- gas-phase reaction MoO2Br2 + B(OH)(OSiH3)2 → MoO2(OB(OSiH3)2)Br + HBr, second reactant: a molecular model of boron's hydroxyl; surface modeled: silica: ωB97M-V//ωB97X-D3(BJ) (remark: not checked against measurements; another of the model's groups binds in the highest saddle, which may lie too low) enthalpy of the singlet transition state relative to the separated reactants at 298 K 52.2 kJ/mol
- the gas-phase protolysis TaCl5 + CH3OH → Ta(CH3O)Cl4 + HCl: PW6B95-D3(BJ)//ωB97X-D3(BJ) (remark: the same calculation in ωB97M-V missed its lab check on activation energies) enthalpy of the singlet transition state relative to the separated reactants at 298 K -7.9 kJ/mol
- the gas-phase oxidative addition Ru(cymene) + HI → RuH(cymene)I, cymene: p-cymene: PBE0-D3(BJ)//ωB97X-D3(BJ) (ωB97X-V for some structures) (remark: the same calculation in ωB97M-V missed its lab check on activation energies) transition-state enthalpy relative to the separated reactants at 298 K for the triplet pathway -72.5 kJ/mol
- gas-phase formation of WO2(NH2NH)Cl and HCl from WO2Cl2 and N2H4 by protonolysis: CCSD(T)//ωB97X-D3(BJ) (remark: the same calculation in ωB97M-V missed its lab check on activation energies; its basis overbinds saddles with such heavy atoms, so the barrier is probably too low) enthalpy of the singlet transition state relative to the separated reactants at 298 K 7.8 kJ/mol
- homogeneous gas reaction in which WO2Cl2 and Zn(C2H5)2 swap ligands to yield WO2(C2H5)Cl and Zn(C2H5)Cl: PBE0-D3(BJ)//ωB97X-D3(BJ) (remark: not checked against measurements) enthalpy of the singlet transition state relative to the separated reactants at 298 K -3.1 kJ/mol
- the gas-phase reaction MoOF4 + SiF(OH)(OSiH3)2 → Mo(OSiF(OSiH3)2)(OH)F4, second reactant: a molecular model of a silanol beside a fluoride; surface modeled: silica: ωB97M-V//ωB97X-D3(BJ) (remark: not checked against measurements) enthalpy of the singlet transition state relative to the separated reactants at 298 K 86.9 kJ/mol
- the gas-phase ligand exchange Pt(CH2CHCH2)2 + Al(CH3)3 → Pt(CH2CHCH2)(CH3) + Al(CH2CHCH2)(CH3)2: PBE0-D3(BJ)//ωB97X-D3(BJ) (remark: not checked against measurements; the saddle lies below the separated products) enthalpy of the singlet transition state relative to the separated reactants at 298 K 13.3 kJ/mol
- homogeneous gas reaction in which IrH(CO)3 oxidatively adds NH3 to afford IrH2(NH2)(CO)3: PBE0-D3(BJ)//ωB97X-D3(BJ) (remark: the same calculation in ωB97M-V missed its lab check on activation energies) enthalpy of the singlet transition state relative to the separated reactants at 298 K 121.7 kJ/mol
- gas-phase reaction MoOCl4 + NH3 → MoOCl3(NH2) + HCl: PBE0-D3(BJ)//ωB97M-V (remark: not checked against measurements; the barrier from the reactants' complex may be much higher) Δ‡H (one step, 298 K, from separated reactants) 56.2 kJ/mol
- gas-phase reaction ZnMe2 + H2S → ZnMe(SH) + CH4: ωB97M-V//PBE0-D3(BJ) (remark: not checked against measurements; the barrier from the reactants' complex may be much higher) Δ‡H (one step, 298 K, from separated reactants) 84.1 kJ/mol, one-step Gibbs free energy barrier at 298 K and 1 bar relative to the separated reactants 122 kJ/mol, one-step Gibbs free energy barrier at 500 K and 1 bar relative to the separated reactants 148 kJ/mol, one-step Gibbs free energy barrier at 700 K and 1 bar relative to the separated reactants 174 kJ/mol
- the gas-phase ligand exchange Al(CH3CH(CH3)O)(CH3)2 + SiH2Cl2 → Al(CH3CH(CH3)O)(CH3)Cl + SiH2ClCH3: r2SCAN-D4//ωB97X-D3(BJ) (remark: not checked against measurements) enthalpy of the singlet transition state relative to the separated reactants at 298 K 58.4 kJ/mol
- gas-phase oxidative addition Ir(Me-amd)(CO)2 + H2 → IrH2(Me-amd)(CO)2, Me-amd: N,N'-dimethylacetamidinate: PW6B95-D3(BJ)//ωB97X-D3(BJ) (remark: the same calculation in ωB97M-V missed its lab check on activation energies) enthalpy of the singlet transition state relative to the separated reactants at 298 K 83.2 kJ/mol
- gas-phase reaction GeMe4 + NH3 → GeMe3(NH2) + CH4: PBE0-D3(BJ) (remark: not checked against measurements; the barrier from the reactants' complex may be much higher) Δ‡H (one step, 298 K, from separated reactants) 218.7 kJ/mol, activation entropy ΔS‡ at 298 K and 1 bar, elementary step, referenced to the isolated reactants -130 J/(mol K)
- gas-phase reaction W(OEt)5 → W(OH)(OEt)4 + C2H4: ωB97M-V (remark: not checked against measurements) one-step enthalpy of the transition state relative to the reactants at 298 K 234.1 kJ/mol, single-step barrier height in Gibbs free energy at 298 K and 1 bar 236 kJ/mol, single-step barrier height in Gibbs free energy at 500 K and 1 bar 236 kJ/mol, single-step barrier height in Gibbs free energy at 700 K and 1 bar 236 kJ/mol, ΔS‡ (298 K, 1 bar), one step -6 J/(mol K)
- the gas-phase protolysis WCl5 + HCOOH → W(HCOO)Cl4 + HCl: PW6B95-D3(BJ)//ωB97X-D3(BJ) (remark: the same calculation in ωB97M-V missed its lab check on activation energies; strong spin-orbit coupling is left out) ΔH‡ (298 K, doublet path, vs. separated reactants) 7.2 kJ/mol
- gas-phase reaction Sn(NEtMe)4 → SnH(NEtMe)3 + MeN=CHMe: ωB97M(2)//PBE0-D3(BJ) (remark: not checked against measurements) one-step enthalpy of the transition state relative to the reactants at 298 K 218.5 kJ/mol